H8TiN2F6 [P-3m1] was studied in r²SCAN+D3(BJ), where its median energy of optical transitions equals 12.11 eV.